Computed values

constrained RPA (on r2SCAN's bands without spin) run on CaCu3Ti4O12 [Im-3], bands: r2scan finished: on-site Coulomb repulsion U in the frontier d bands from constrained RPA = 2.2 eV, U/W (cRPA, frontier d bands) = 2.63, interionic electron-transfer cost normalised to the hopping-induced spread of the orbitals = 3.43